Simulation summary

[r2SCAN+SOC] TaW4Mo4 (I4/mmm), (100) surface, 9.5 Å film (remark: doubtful): average DOS within approximately ±0.2 eV of the Fermi level = 0.762 states/eV per atom